First-principles data

Within r2SCAN on HSE06 geometries, the zinc vacancy next to silicon on the zinc site in B4 zinc oxide (charge +1, spin 1/2, about C1 symmetry, nucleus: Zn with 4 O at 1.97 to 1.98 Å, 3.56 Å from the atom with the most spin) (remark: the sign means little, as η is near 1) is found to have a ⁶⁷Zn electric quadrupole coupling e²qQ/h of -0.91 MHz.